Computed values

compound  symmetry  case  theory  result  expt.
Y2SeS  P4/mmm, tetragonal  -  PET-OMAD-S (machine-learned potential)  Voigt–Reuss–Hill shear modulus 33.68 GPa; E_Hill 90.38 GPa; Γ-point frequency of the computational cell's topmost phonon branch 259.4 cm^-1; ΔH_mix relative to YS (Fm-3m) and YSe (Fm-3m) 21.93 meV atom⁻¹; ν (Hill average) 0.342; vL (polycrystal) 5.031 km/s  -
Sc2AlN3 (scandium aluminum nitride)  P3m1, trigonal  -  DFT-PBEsol  Voigt–Reuss–Hill shear modulus 52.05 GPa; E_Hill 140.8 GPa; elastic stiffness constant C11 254.1 GPa; elastic stiffness constant C12 111.2 GPa; elastic stiffness constant C13 100.2 GPa  -
zincblende zinc monosulfide  F-43m, cubic  -  DFT (LDA)  Voigt–Reuss–Hill shear modulus 37.43 GPa; E_Hill 98.14 GPa; elastic stiffness constant C11 116.7 GPa; elastic stiffness constant C12 71.44 GPa; elastic stiffness constant C44 52.43 GPa  shear modulus = 32.3 GPa (sphalerite), Young's modulus = 74.5 GPa (Cleartran grade), C11 = 104.62 GPa (cubic, single crystal, 298 K, constant E), C12 = 62.7 GPa (zinc blende), C44 = 43.6 GPa (sphalerite, single crystal, 298 K)
caesium auride  Pm-3m, cubic  (110)-plane biaxial strain: +2.4%  DFT-PBEsol  Voigt–Reuss–Hill shear modulus 7.53 GPa; E_Hill 18.86 GPa; energy relative to the unstrained structure 3.325 meV atom⁻¹; ⟨σ∥⟩ (tension positive) 0.600 GPa; ν (Hill average) 0.252  -
intermetallic AgMo3  P4/mmm, tetragonal  -  PET-OMAD-S (machine-learned potential)  Voigt–Reuss–Hill shear modulus 56.31 GPa; E_Hill 154.4 GPa; elastic stiffness constant C11 257.1 GPa; elastic stiffness constant C12 181.7 GPa; elastic stiffness constant C13 180.9 GPa; elastic stiffness constant C33 208.0 GPa  -
In2GaN3 (indium gallium nitride)  P-3m1, trigonal  -  DFT-PBEsol  Voigt–Reuss–Hill shear modulus 94.74 GPa; E_Hill 244.0 GPa; elastic stiffness constant C11 322.6 GPa; elastic stiffness constant C12 151.7 GPa; elastic stiffness constant C13 96.77 GPa  -
BAlN2  P-4m2, tetragonal  -  PET-OMAD-S (machine-learned potential)  Voigt–Reuss–Hill shear modulus 166.5 GPa; E_Hill 412.0 GPa; elastic stiffness constant C11 538.1 GPa; elastic stiffness constant C12 52.23 GPa; elastic stiffness constant C13 169.8 GPa; elastic stiffness constant C33 496.4 GPa  -
beta-cristobalite silicon(IV) oxide  I-42d, tetragonal  -  DFT-PBEsol  Voigt–Reuss–Hill shear modulus 27.65 GPa; E_Hill 57.66 GPa; total energy with respect to the P3121 structure -3.96 meV atom⁻¹; ν (Hill average) 0.043; vL (polycrystal) 5.169 km/s  SiO2 (amorphous): Young's modulus = 73 GPa (bulk); SiO2 (amorphous, vitreous): shear modulus = 31 GPa (298 K), Poisson's ratio = 0.17 (298 K); SiO2 (quartz, P3121): longitudinal speed of sound = 5970 m/s (mean over crystal orientations)
zincblende aluminum monophosphide  -  uniaxially strained by +2% along [111]  DFT-PBEsol  Voigt–Reuss–Hill shear modulus 46.01 GPa; E_Hill 116.4 GPa; energy relative to the unstrained structure 3.703 meV atom⁻¹; longitudinal stress in uniaxial tension (+) or compression (−) 2.920 GPa; ν (Hill average) 0.265  -
Sc3InC (scandium indium carbide)  Pm-3m, cubic  with the lattice vectors of Ti3InC  DFT (LDA)  Voigt–Reuss–Hill shear modulus 139.7 GPa; E_Hill 349.5 GPa; elastic stiffness constant C11 461.3 GPa; elastic stiffness constant C12 120.0 GPa; elastic stiffness constant C44 122.2 GPa; ν (Hill average) 0.251  -
α-alane (aluminum trihydride)  -  -  PET-OMAD-S (machine-learned potential)  Voigt–Reuss–Hill shear modulus 23.29 GPa; E_Hill 56.89 GPa; elastic stiffness constant C11 73.05 GPa; elastic stiffness constant C12 -9.48 GPa; elastic stiffness constant C13 29.29 GPa; elastic stiffness constant C33 82.92 GPa  -
rocksalt magnesium monosulfide  -  -  DFT-PBEsol  Voigt–Reuss–Hill shear modulus 54.97 GPa; E_Hill 133.7 GPa; elastic stiffness constant C11 153.2 GPa; elastic stiffness constant C12 40.97 GPa; elastic stiffness constant C44 54.23 GPa  -